Formula & Symmetry & Method & Band gap calculated with r2SCAN including spin-orbit coupling [eV] & r2SCAN topological gap [eV] \\
\hline
Pb₂SbCl & P6₃/mmc & r²SCAN with spin-orbit coupling & 0.00 & 0.00 \\
Sb2SI & R-3m & r²SCAN with spin-orbit coupling & 0.30 & 0.30 \\